According to RPBE + Boltzmann transport with electron-phonon scattering, fluorite-type PtAl2 (remark: the same calculation in r2SCAN missed its lab check on Hall coefficients for a constant mean free path) has an ordinary Hall effect (OHE) coefficient at 295 K (weak field, negative for electrons) of 1.35 ×10⁻¹⁰ m³/C and a lattice-scattering-limited Hall mobility at 295 K of 19 cm²/(V s).

At the ωB97M-V//PBE0-D3(BJ) level, gaseous TiMe shows a ground-state 2S+1 of 4.

At the PBEsol ΔSCF on r2SCAN+rVV10 geometries level, a C atom (in C6H17HfN2; bonded to 2 H, N and C; one of 2 alike) of the adsorbed product of the step O-Hf(NEtMe)3* → O-HfH(NEtMe)2* + MeN=CHMe (earlier: Hf(NEtMe)4 binds at O-H and loses NEtMe as HNEtMe) on OH-terminated m-HfO2(-111) (terminal OH: 2.3 nm⁻², bridging OH: 2.3 nm⁻²) (adsorption density 0.76 nm⁻²) (remark: its lab check passed, but had no case like this; the product may have lower forms) shows a C 1s BE (vs. E_vac of the adsorbate-free surface, one-point calibration to experiment) of 290.66 eV.

At the ωB97M-V/SMD//B3LYP-D4 with no outer waters level, the ligand-exchange equilibrium [TaO(OH)3(H2O)2] + CH4N2O ⇌ [Ta(CH4N2O)(OH)5] + H2O in water (ligand, in any protonation state: urea) (remark: not checked against measurements, and ωB97M-V/SMD's mean absolute error on binding constants is 8.1 log units) shows a logarithmic equilibrium constant log K at 25 °C of 2.6 and a standard-state reaction Gibbs free energy (25 °C) of -15.0 kJ/mol.

At the PBE0-D3(BJ) level, gaseous VI4 shows a magnitude of the dipole moment of 0.00 D, a HOMO eigenvalue of -7.31 eV, a calculated HOMO-LUMO separation of 2.71 eV, a zero point energy of 8.5 kJ/mol, a standard molar entropy at 298 K of 424 J/(mol K) and a harmonic wavenumber of the strongest infrared band of 316 1/cm.

At the r2SCAN+rVV10 level, adsorbed HfCl4 on Ge(111):Cl with every surface Ge site bearing one Cl (non-dissociative adsorption, θ = 0.80 nm⁻²) shows a shortest nonbonded distance from Hf of the adsorbed species to Cl of the substrate surface of 4.35 Å and a maximum change in Hf–Cl bond length upon adsorption of 0.002 Å.

At the binary-encounter-Bethe (BEB) theory on Hartree-Fock orbitals with an ωB97M-V threshold level, gaseous WF6(SMe2) (name: (dimethyl sulfide)hexafluorotungsten) (remark: not checked against measurements; Hartree-Fock's electronic state may differ from DFT's) shows a Maxwellian-averaged ionization rate coefficient at an electron temperature of 2 eV of 1.2e-16 m³/s, a Maxwellian-averaged ionization rate coefficient at an electron temperature of 3 eV of 1.2e-15 m³/s, a Maxwellian-averaged ionization rate coefficient at an electron temperature of 5 eV of 1.1e-14 m³/s and a Maxwellian-averaged ionization rate coefficient at an electron temperature of 10 eV of 7.6e-14 m³/s.

At the HSE06//r2SCAN+rVV10 level, the reaction 1/2 H2(g) → H(surface) on Si(110)-H surface with 6.4 nm⁻² of additional adsorbed H on top of one H per top Si atom (in-plane supercell area: 1.25 nm2) (remark: r2SCAN+rVV10 missed its lab check on metals; a rebuilt layer, which a real surface needn't reach) shows an average ΔE of reaction over the coverage range from zero to the present coverage of 0.04 eV and a mean ΔE_rxn from 4.8 nm⁻² up to this coverage of -0.04 eV.

At the HISS level, an interstitial cobalt atom (Co_i) in alpha-Al2O3 (R-3c, No. 167) (total magnetization (μB): 0 for q = -1, 1 for q = -2) (remark: a lower electronic state was found; the carrier changes its orbital on the way; one vibration describes it poorly; such barriers missed their lab check, and real ones can be far lower) shows a classical electron capture barrier at charge -1 from the configuration coordinate diagram of 0.81 eV.

According to a collision-limit estimate on CCSD(T)//PBE0-D3(BJ), the gas-phase reaction ZrBr(OMe)3 → Zr(OMe)3 + Br (remark: not checked against measurements) has an upper-bound log10 k(p→∞) at 200 °C, with k in s⁻¹ of -30.4, an upper-bound log10 k(p→∞) at 300 °C, with k in s⁻¹ of -22.0 and an upper-bound log10 k(p→∞) at 400 °C, with k in s⁻¹ of -16.1.

At the optB86b-vdW on r2SCAN geometries level, vacancy-mediated iron diffusion in TiAl3 intermetallic (I4/mmm, No. 139) (Al sublattice, paired with V_Al, rich limits at the elemental references or the onset of spontaneous vacancy formation, other compounds not considered) (remark: the same calculation in r2SCAN missed its lab check; an upper bound; diffusion in real samples may be far faster) shows a Q with thermal equilibrium vacancies (Ti-rich limit) of 2.53 eV and a Q with thermal equilibrium vacancies (Al-rich limit) of 3.07 eV.

According to RPBE on rescaled rev-vdW-DF2 geometries, outward diffusion of B at the Ru/Si-terminated CsCl-type RuSi(110) surface (1.4 B atoms/nm², from its most stable site up to 2.15 Å deep to that on the surface) (remark: not checked against measurements; a host atom moved far off its site) has an overall activation barrier E_a (not ZPE-corrected) of 0.02 eV.